Fe on Al's site in YAG (Y3Al5O12) (Ia-3d) (on the 24d site with 4 O neighbours at a mean 1.77 Å) was studied in HSE, where its minimum Fe–O interatomic distance in charge state -1 equals 1.95 Å and its off-centre displacement of the Fe atom at charge -1 equals 0.00 Å.